Simulation summary

orthorhombic Al2H3N3 in Cmc2_1 by r2SCAN → cell volume per atom 8.8 Å3/atom